With hybrid DFT (HSE06), we obtain for an As vacancy near the interface of Al₂O₃ on cation-terminated In₀.₅Ga₀.₅As(001) (in In₀.₅Ga₀.₅As, 7.9 Å from Al₂O₃/In₀.₅Ga₀.₅As interface 2, lower cation-terminated In₀.₅Ga₀.₅As(001) face, site coordinated by 2 Ga and 2 In) (remark: one site in one model; one charge is only metastable; this method missed its lab check) a transition level above valence band of In0.5Ga0.5As (+1/0) of 0.76 eV, a transition level below conduction band of In0.5Ga0.5As (+1/0) of -0.24 eV, a transition level above valence band of amorphous Al2O3 (+1/0) of 2.64 eV, a transition level below conduction band of amorphous Al2O3 (+1/0) of 2.79 eV, a transition level above valence band of In0.5Ga0.5As (+1/-1) of 0.71 eV and a transition level below conduction band of In0.5Ga0.5As (+1/-1) of -0.19 eV.